Crystal	Space group	Case	Theory	Theoretical lowest direct bandgap [eV]	measured
rocksalt zinc monoxide	-	-0.5% uniaxial strain along [111]	HSEsol	3.839	unstrained ZnO (P63mc): band gap 3.4 eV (0 K)
C4H12F4O2Se2Sn2	P-1	at 2 GPa	HSE06+D3(BJ)	4.881	-